Simulation summary

At the optB88-vdW level, monoclinic titanium platinum nickel silicide TiPt4Ni3Si8 (space group Pm) shows a density of states within about 0.4 eV of the Fermi level of 0.423 states/eV per atom.
At the HSEsol level, a Sc-for-Zr substitution (4-fold site) in tetragonal Zr5Ni4Al intermetallic (space group P4/m) (1 in 15) shows a density of states within about 0.4 eV of the Fermi level of 0.476 states/eV per atom.